Simulation summary

* Ni2Al3 [P-3m1], Mg migration by the vacancy mechanism, starting from Mg on Ni's site and a vacancy of Ni, whose lowest pair has Mg moved to Al's site: RPBE on r²SCAN geometries (remark: not checked against measurements; an upper bound; activation energies built on it missed their lab check) migration energy in the (001) plane 2.15 eV, upper limit on the migration energy for diffusion in all three dimensions 2.92 eV, energy of the highest solute–vacancy exchange transition state above the lowest-energy solute–vacancy pair 1.39 eV
* NbN (niobium nitride) [P-6m2], Sb<sub>i</sub> diffusion: RPBE on r²SCAN geometries (remark: not checked against measurements; a lower path may be missing) migration energy in the (001) plane 3.75 eV, upper limit on the migration energy for diffusion in all three dimensions 4.13 eV, solution energy at the highest saddle point, relative to bulk Sb 16.44 eV, migration barrier for purely interstitial diffusion, without occupying a host lattice site 2.46 eV
* titanium aluminum nitride (TiAlN<sub>2</sub>) [I4<sub>1</sub>/amd], N-vacancy-assisted migration of N-site Sb, an ordered alloy: PBEsol on r²SCAN geometries (remark: not checked against measurements; activation energies built on it missed their lab check) migration energy in the (001) plane 3.47 eV, upper limit on the migration energy for diffusion in all three dimensions 3.65 eV, energy of the highest solute–vacancy exchange transition state above the lowest-energy solute–vacancy pair 2.34 eV
* Mo-Al compound Mo<sub>3</sub>Al [Pm-3n], vacancy-assisted Y migration, on Mo's site, paired with a vacancy of Mo: optB86b-vdW on r²SCAN geometries (remark: not checked against measurements; activation energies built on it missed their lab check) E<sub>m</sub> along [010] 4.42 eV, upper limit on the migration energy for diffusion in all three dimensions 4.53 eV, energy of the highest solute–vacancy exchange transition state above the lowest-energy solute–vacancy pair 4.42 eV
* ZrC (zirconium carbide) [Fm-3m], In<sub>i</sub> diffusion: r2SCAN (remark: not checked against measurements) activation energy for migration in three dimensions 3.02 eV, solution energy at the highest saddle point, relative to bulk In 11.52 eV, E<sub>int</sub> − E<sub>min</sub>, with E<sub>int</sub> for the true interstitial and E<sub>min</sub> for the lowest-energy form, on a host site 1.51 eV, migration barrier for purely interstitial diffusion, without occupying a host lattice site 1.51 eV
* diffusion of the interstitial B along the Σ3 (111)[1-10] symmetric tilt grain boundary in CsCl-type RhAl: RPBE (remark: not checked against measurements) activation energy for migration along [1-10] 1.40 eV, activation energy for migration along [11-2] 1.40 eV, lowest activation energy for migration along the boundary minus that in the bulk 0.81 eV, migration barrier in the easiest direction minus the bulk's, plus the segregation energy -2.08 eV
* RhSi [Pnma], Ga migration by the interstitial mechanism, axes b < a < c: RPBE on r²SCAN geometries (remark: not checked against measurements) E<sub>m</sub> along [010] 0.56 eV, migration energy in the (100) plane 0.90 eV, activation energy for migration in three dimensions 1.53 eV, solution energy at the highest saddle point, relative to bulk Ga 2.88 eV, E<sub>int</sub> − E<sub>min</sub>, with E<sub>int</sub> for the true interstitial and E<sub>min</sub> for the lowest-energy form, on a host site 0.54 eV, migration barrier for purely interstitial diffusion, without occupying a host lattice site 1.46 eV
* RuSi (ruthenium monosilicide) [Pm-3m], vacancy-assisted Ti migration, on Ru's site, paired with a vacancy of Ru: PBEsol on r²SCAN geometries (remark: not checked against measurements; an upper bound; sensitive to the numerical settings; activation energies built on it missed their lab check) activation energy for migration in three dimensions 3.63 eV, energy of the highest solute–vacancy exchange transition state above the lowest-energy solute–vacancy pair 1.88 eV
* Mo<sub>3</sub>Si (trimolybdenum silicide) [Pm-3n], Zn<sub>i</sub> diffusion: r2SCAN (remark: not checked against measurements) activation energy for migration in three dimensions 1.07 eV, solution energy at the highest saddle point, relative to bulk Zn 7.14 eV
* CaF2 [Fm-3m], Zn migration by the vacancy mechanism, path: the lowest for long-range travel, on Ca's site, paired with a vacancy of Ca, charge -2: HSE06 (remark: not checked against measurements) E<sub>m</sub> 1.63 eV
* theta-aluminum oxide, Mn<sub>i</sub> diffusion, path: the lowest for long-range travel along one line, charge +2: PBEsol (remark: not checked against measurements) E<sub>m</sub> 0.90 eV, migration volume ΔV<sub>m</sub> = ∂E<sub>m</sub>/∂P 1.4 Å3
* TaN (tantalum nitride) [P-6m2], vacancy-assisted Sn migration, on N's site, paired with a vacancy of N: r2SCAN (remark: not checked against measurements; a structure wasn't relaxed in its final electronic state; activation energies built on it missed their lab check) migration energy in the (001) plane 4.74 eV, upper limit on the migration energy for diffusion in all three dimensions 5.87 eV, energy of the highest solute–vacancy exchange transition state above the lowest-energy solute–vacancy pair 3.77 eV
* MoP [P-6m2], Li migration by the interstitial mechanism: optB86b-vdW on r²SCAN geometries (remark: not checked against measurements) E<sub>m</sub> along [001] 2.13 eV, upper limit on the migration energy for diffusion in all three dimensions 3.29 eV, solution energy at the highest saddle point, relative to bulk Li 3.94 eV
* Ta<sub>2</sub>C (tantalum hemicarbide) [P-3m1], Mg<sub>i</sub> diffusion: RPBE on r²SCAN geometries (remark: not checked against measurements) migration energy in the (001) plane 3.10 eV, upper limit on the migration energy for diffusion in all three dimensions 4.31 eV, solution energy at the highest saddle point, relative to bulk Mg 10.14 eV
* V<sub>2</sub>AlC (vanadium aluminum carbide) [P6<sub>3</sub>/mmc], Mg<sub>i</sub> diffusion: r2SCAN (remark: not checked against measurements; a structure wasn't relaxed in its final electronic state) migration energy in the (001) plane 0.44 eV, upper limit on the migration energy for diffusion in all three dimensions 6.92 eV, solution energy at the highest saddle point, relative to bulk Mg 5.12 eV, E<sub>int</sub> − E<sub>min</sub>, with E<sub>int</sub> for the true interstitial and E<sub>min</sub> for the lowest-energy form, on a host site 0.21 eV, migration barrier for purely interstitial diffusion, without occupying a host lattice site 0.23 eV
* ZrB<sub>2</sub> (zirconium diboride) [P6/mmm], vacancy-assisted Ge migration, on Zr's site, paired with a vacancy of Zr: r2SCAN (remark: not checked against measurements; activation energies built on it missed their lab check) migration energy in the (001) plane 4.50 eV, upper limit on the migration energy for diffusion in all three dimensions 8.45 eV, energy of the highest solute–vacancy exchange transition state above the lowest-energy solute–vacancy pair 4.50 eV
* diffusion of the pair of substitutional Mo and a vacancy on Al sites along the Σ5 (310)[001] symmetric tilt grain boundary in L12 Al3Sc: PBEsol (remark: not checked against measurements) activation energy for migration along [001] 2.72 eV, activation energy for migration along [1-30] 4.11 eV, lowest activation energy for migration along the boundary minus that in the bulk 0.76 eV, migration barrier in the easiest direction minus the bulk's, plus the segregation energy -1.76 eV
* tantalum nitride (Ta<sub>5</sub>N<sub>6</sub>) [P6<sub>3</sub>/mcm], Hf<sub>i</sub> diffusion: r2SCAN (remark: not checked against measurements; the ideal crystal is unstable in this method; a lower path may be missing; may be a little too low, as the path may rely on the cell's periodic images) migration energy in the (001) plane 5.52 eV, upper limit on the migration energy for diffusion in all three dimensions 6.84 eV, solution energy at the highest saddle point, relative to bulk Hf 5.24 eV, migration barrier for purely interstitial diffusion, without occupying a host lattice site 14.80 eV
* TaSi<sub>2</sub> (tantalum disilicide) [P6<sub>2</sub>22], vacancy-assisted Pd migration, on Ta's site, paired with a vacancy of Ta: r2SCAN (remark: not checked against measurements; an upper bound; activation energies built on it missed their lab check) activation energy for migration in three dimensions 5.46 eV, energy of the highest solute–vacancy exchange transition state above the lowest-energy solute–vacancy pair 4.91 eV
* B1 tantalum carbide, Ta-vacancy-assisted migration of Ta-site W, path: the lowest for long-range travel: RPBE (remark: not checked against measurements) E<sub>m</sub> 4.85 eV
* diffusion of the pair of substitutional Cr and a vacancy on Al sites in bulk CsCl-type IrAl: PBEsol (remark: not checked against measurements) migration energy barrier 3.59 eV
* titanium aluminum nitride (Ti<sub>2</sub>AlN) [P6<sub>3</sub>/mmc], vacancy-assisted K migration, on Al's site, paired with a vacancy of Al: r2SCAN (remark: not checked against measurements; activation energies built on it missed their lab check) migration energy in the (001) plane 1.24 eV, energy of the highest solute–vacancy exchange transition state above the lowest-energy solute–vacancy pair 1.24 eV
* Pd2Si [P-62m], Bi migration by the vacancy mechanism, on Pd's site, paired with a vacancy of Pd: PBEsol on r²SCAN geometries (remark: not checked against measurements; activation energies built on it missed their lab check) migration energy in the (001) plane 1.44 eV, upper limit on the migration energy for diffusion in all three dimensions 2.51 eV, energy of the highest solute–vacancy exchange transition state above the lowest-energy solute–vacancy pair 1.26 eV
* Mo (molybdenum) [Im-3m], vacancy-assisted K migration, on Mo's site, paired with a vacancy of Mo: PBEsol on r²SCAN geometries (remark: not checked against measurements) activation energy for migration in three dimensions 1.93 eV, energy of the highest solute–vacancy exchange transition state above the lowest-energy solute–vacancy pair 1.93 eV, E<sub>b</sub>(solute–vacancy), with E<sub>b</sub> > 0 for attraction 1.08 eV
* Ti<sub>2</sub>CN [I4<sub>1</sub>/amd], Ti-vacancy-assisted migration of Ti-site Os, an ordered alloy: r2SCAN (remark: not checked against measurements; activation energies built on it missed their lab check) E<sub>m</sub> along [100] 4.21 eV, upper limit on the migration energy for diffusion in all three dimensions 4.45 eV, energy of the highest solute–vacancy exchange transition state above the lowest-energy solute–vacancy pair 3.83 eV
* diffusion of the pair of substitutional Cu and a vacancy on Ru sites along the Σ3 (112)[1-10] symmetric tilt grain boundary in CsCl-type RuAl: PBEsol (remark: not checked against measurements) activation energy for migration along [1-10] 2.40 eV
* IrO<sub>2</sub> (iridium oxide) [P4<sub>2</sub>/mnm], vacancy-assisted Au migration, on Ir's site, paired with a vacancy of Ir: optB86b-vdW on r²SCAN geometries (remark: not checked against measurements; a structure wasn't relaxed in its final electronic state; activation energies built on it missed their lab check) migration energy in the (001) plane 4.26 eV, upper limit on the migration energy for diffusion in all three dimensions 4.51 eV, energy of the highest solute–vacancy exchange transition state above the lowest-energy solute–vacancy pair 3.45 eV
* alpha-quartz germania [P3<sub>1</sub>21], Br<sub>i</sub> diffusion, path: the lowest for long-range travel along one line, charge +1: HSE06 (remark: not checked against measurements) E<sub>m</sub> 0.91 eV, migration volume ΔV<sub>m</sub> = ∂E<sub>m</sub>/∂P 8.7 Å3, dE_m/dε for in-plane biaxial strain, (001) plane (ε > 0 in tension) -37 meV/%, min. dE_m/dε over orientations (uniaxial stress ∥ [100], tensile ε > 0) -55 meV/%, upper limit over orientations of the slope of hopping barrier versus tensile strain, uniaxial loading along [100] 14 meV/%
* Ti<sub>3</sub>SiC<sub>2</sub> (titanium silicon carbide) [P6<sub>3</sub>/mmc], vacancy-assisted Ta migration, starting from Ta on Si's site and a vacancy of Si, whose lowest pair has Ta moved to Ti's site: PBEsol on r²SCAN geometries (remark: not checked against measurements; activation energies built on it missed their lab check) migration energy in the (001) plane 1.10 eV, energy of the highest solute–vacancy exchange transition state above the lowest-energy solute–vacancy pair 1.10 eV
* Ru2Al3 [I4/mmm], Ta migration by the vacancy mechanism, on Al's site, paired with a vacancy of Al: PBEsol on r²SCAN geometries (remark: not checked against measurements; a lower, disordered structure isn't counted; activation energies built on it missed their lab check) migration energy in the (001) plane 1.42 eV, upper limit on the migration energy for diffusion in all three dimensions 4.00 eV, energy of the highest solute–vacancy exchange transition state above the lowest-energy solute–vacancy pair 1.42 eV
* HfC (hafnium carbide) [Fm-3m], Os<sub>i</sub> diffusion: r2SCAN (remark: not checked against measurements) activation energy for migration in three dimensions 1.09 eV, solution energy at the highest saddle point, relative to bulk Os 10.57 eV
* NiSi [Pnma], Be migration by the vacancy mechanism, on Si's site, paired with a vacancy of Si, axes b < a < c: optB86b-vdW on r²SCAN geometries (remark: not checked against measurements; activation energies built on it missed their lab check) E<sub>m</sub> along [010] 0.92 eV, upper limit on the migration energy for diffusion in all three dimensions 1.47 eV, energy of the highest solute–vacancy exchange transition state above the lowest-energy solute–vacancy pair 0.92 eV